Calculated properties

Q: What does r2SCAN + SOC give for holes in In4SeS5 [Pmmn] (remark: The undoped crystal's own electrons and holes change the coefficient by 10 μV/K or more up to 10¹⁹ per cm³ at 900 K, and the second set's often at heavier doping and lower temperature too. Those values hang on the gap, and on giving electrons and holes the same relaxation time. r2SCAN usually makes a gap too narrow. HSE06 gives these bands a gap of 1.27 eV)?
A: The thermoelectric power at 900 K and a carrier density of 1e+18 cm⁻³ is 46 μV K⁻¹, the thermoelectric power at 900 K and a carrier density of 1e+19 cm⁻³ is 522 μV K⁻¹, the thermoelectric power at 900 K and a carrier density of 1e+20 cm⁻³ is 343 μV K⁻¹ and the thermoelectric power at 900 K and a carrier density of 1e+21 cm⁻³ is 159 μV K⁻¹.

Task: estimate the HSE result for p-type conduction in CsSmO2 [P63/mmc].
Answer: thermoelectric power at 900 K and a carrier density of 1e+18 cm⁻³ 887 μV K⁻¹, thermoelectric power at 900 K and a carrier density of 1e+19 cm⁻³ 689 μV K⁻¹, thermoelectric power at 900 K and a carrier density of 1e+20 cm⁻³ 491 μV K⁻¹ and thermoelectric power at 900 K and a carrier density of 1e+21 cm⁻³ 299 μV K⁻¹

Q: What does r2SCAN + SOC give for holes in KPrO2 [R-3m]?
A: The thermoelectric power at 900 K and a carrier density of 1e+18 cm⁻³ is 927 μV K⁻¹, the thermoelectric power at 900 K and a carrier density of 1e+19 cm⁻³ is 729 μV K⁻¹, the thermoelectric power at 900 K and a carrier density of 1e+20 cm⁻³ is 531 μV K⁻¹ and the thermoelectric power at 900 K and a carrier density of 1e+21 cm⁻³ is 334 μV K⁻¹.

Task: estimate the r2SCAN + SOC result for p-type conduction in Ag2BiScS4 [P2/m] (remark: The undoped crystal's own electrons and holes change the coefficient by 10 μV/K or more up to 10¹⁸ per cm³ at 900 K, and the second set's often at heavier doping and lower temperature too. Those values hang on the gap, and on giving electrons and holes the same relaxation time. r2SCAN usually makes a gap too narrow. HSE06 gives these bands a gap of 1.15 eV).
Answer: thermoelectric power at 900 K and a carrier density of 1e+18 cm⁻³ 507 μV K⁻¹, thermoelectric power at 900 K and a carrier density of 1e+19 cm⁻³ 449 μV K⁻¹, thermoelectric power at 900 K and a carrier density of 1e+20 cm⁻³ 272 μV K⁻¹ and thermoelectric power at 900 K and a carrier density of 1e+21 cm⁻³ 114 μV K⁻¹